Calculated properties

At the DFT (PBEsol) level, the neutral O vacancy in Pb2AlTaO6 (space group R-3, #148) (40-atom cell, chemical potentials of the pure elements) shows a ΔEf of 5.35 eV.